Calculated properties

[DFT (r2SCAN)] HoAu2 in I4/mmm, (101) surface, ending in Au over Ho: surface energy = 1.46 J/m²
[DFT (r2SCAN)] rhombohedral Al2C3Cr5 in R-3m, (01-12)-oriented surface, Al termination above Cr, Cr, C and CrC: surface energy = 1.80 J/m²
[DFT (r2SCAN)] monoclinic O3RuSr in P21/m, (100)-oriented surface, O termination above Sr: surface energy = 1.03 J/m²
[DFT (r2SCAN)] tetragonal Ba3Nb5O15 in P4/mbm, (110)-oriented surface, half a layer of Ba termination above O: surface energy = 1.02 J/m²
[DFT (r2SCAN)] hexagonal InSnSr in P63/mmc, (0001)-oriented surface, half a layer of Sr termination above Sn: surface energy = 0.69 J/m²
[r²SCAN+rVV10] monoclinic LaS6Yb3 in P21/m, (100)-oriented surface, S termination above YbS: surface energy = 1.00 J/m²
[DFT (r2SCAN)] BaAg2VS4 in I222, (011) surface, ending in half a plane of Ba over S: surface energy = 0.44 J/m²
[r²SCAN+rVV10] Sc3Bi2Te in C2/m, (010) surface, ending in Sc2BiTe over Sc2Bi2: surface energy = 1.02 J/m²